Computed values

HSE06 predicts that NiCu2Zn in No. 123 (remark: doubtful: it includes the strain energy of another functional's geometry) has a formation energy of -0.10 eV/atom. vdW-DF3-opt1 predicts that Cu2Ir in Cmcm has a calculated band gap of 0.00 eV. HSE06 predicts that ZrCu2Al in No. 194 has a calculated band gap of 0.00 eV. LDA gives AlB2-type CrB2 in No. 191 a net magnetic moment of 0.00 μB/atom. LDA gives Cd5SSe4 in No. 160 a calculated band gap of 0.59 eV. PBEsol gives SrCaAu2Zn in No. 44 (remark: without LO-TO splitting) a highest zone-center phonon frequency of 163 cm-1. WC gives ScGeIO6 in P312 (remark: doubtful: it relaxed to a cell whose proportions differ from the given one's by over 8%) a volume of 11.5 Å³/atom. MS0 gives K2NaH2F in No. 63 an energy of mixing from K3H2F and Na3H2F in the I4/mmm structure of 34.86 meV/atom. LDA gives Zr2CSb in P63/mmc a density of states within about 0.2 eV of the Fermi level of 0.491 states/eV per atom. PET-OMat-S (machine-learned potential) gives Ni4Ag in R-3m an elastic constant C44 of 53.50 GPa, a Poisson's ratio (Hill average) of 0.327, a longitudinal speed of sound in a polycrystal of 5.261 km/s, a transverse speed of sound in a polycrystal of 2.670 km/s and an elastic Debye temperature of 386.8 K. HSE06 predicts that Rb2TlInO4 in No. 10 (+2% biaxial strain parallel to (010)) has a calculated band gap of 2.41 eV. HSE06 gives Rb2NaCaF6 in No. 225 a lowest optical phonon at the zone centre (negative if imaginary) of -37.84 cm⁻¹. LDA predicts that Y2ScGaN4 in R3m has a calculated band gap of 0.44 eV. r2SCAN+SOC predicts that Co4Zn in No. 87 has a net magnetic moment of 1.38 μB/atom. LDA predicts that InGa3N3As in P3m1 has a density of states within about 0.2 eV of the Fermi level of 0.115 states/eV per atom. EAM (force field) predicts that TiCoNi in Imma has a volume of 13.0 Å³/atom.